Calculated properties

According to B2GP-PLYP-D3(BJ)//ωB97X-D3(BJ), the gas-phase ion-pair formation e⁻ + InH2(NEt2) → InH2⁻ + NEt2⁺ (rearranged) + e⁻ (remark: not checked against measurements) has a thermochemical threshold energy at 0 K of 6.49 eV. At the PBE0-D3(BJ)//ωB97X-D3(BJ) level, the gas-phase dissociative electron attachment e⁻ + SiMe3(OPh) → SiMe2(OPh) + CH3⁻ (remark: not checked against measurements) shows a thermochemical threshold energy at 0 K of 3.90 eV. According to B2GP-PLYP-D3(BJ)//ωB97X-D3(BJ), the gas-phase ion-pair formation e⁻ + SiH2(OSiH3) → SiH2⁻ + SiH3O⁺ (rearranged) + e⁻ (remark: not checked against measurements) has a thermochemical threshold energy at 0 K of 9.70 eV. At the B2GP-PLYP-D3(BJ)//ωB97X-D3(BJ) level, the gas-phase dissociative electron attachment e⁻ + Ru(allyl)I(CO) → Ru(allyl)(CO) + I⁻ (remark: not checked against measurements) shows a thermochemical threshold energy at 0 K of 0.22 eV. According to B2GP-PLYP-D3(BJ)//ωB97X-D3(BJ), the gas-phase dissociative ionization e⁻ + SnMe(SiH3) → SnMe⁺ + SiH3 + 2 e⁻ (remark: not checked against measurements) has a thermochemical threshold energy at 0 K of 8.93 eV. At the B2GP-PLYP-D3(BJ)//ωB97X-D3(BJ) level, the gas-phase DEA channel As(NCO)3 + e⁻ → As(NCO)2⁻ + NCO (remark: not checked against measurements) shows a thermochemical threshold energy at 0 K of 1.45 eV. At the CCSD(T)//ωB97X-D3(BJ) level, the gas-phase ion-pair formation e⁻ + tBuSH → tBu⁺ + SH⁻ + e⁻ (parent molecule: tert-butanethiol) (remark: not checked against measurements) shows a thermochemical threshold energy at 0 K of 7.63 eV. At the ωB97M-V//ωB97X-D3(BJ) level, the gas-phase dissociative ionization e⁻ + BMeF2 → BMeF⁺ + F + 2 e⁻ (remark: not checked against measurements) shows a thermochemical threshold energy at 0 K of 14.21 eV. At the B2GP-PLYP-D3(BJ)//ωB97X-D3(BJ) level, the gas-phase ion-pair formation e⁻ + InCl2(OtBu) → InCl2⁻ + OtBu⁺ (rearranged) + e⁻ (remark: not checked against measurements) shows a thermochemical threshold energy at 0 K of 5.58 eV. At the PBE0-D3(BJ)//ωB97X-D3(BJ) level, the gas-phase dissociative electron attachment e⁻ + PdOF → PdO + F⁻ (remark: not checked against measurements) shows a thermochemical threshold energy at 0 K of 0.54 eV. According to ωB97M-V//ωB97X-D3(BJ), the gas-phase dissociative electron attachment e⁻ + SnCl4(NMe3) → SnCl3(NMe3) + Cl⁻ (remark: not checked against measurements) has a thermochemical threshold energy at 0 K of -0.22 eV. At the PBE0-D3(BJ)//ωB97X-D3(BJ) level, the appearance of F⁺ from gaseous SeF4 under electron impact (co-products: SeF3 + 2 e⁻) (remark: not checked against measurements) shows a thermochemical threshold energy at 0 K of 21.18 eV.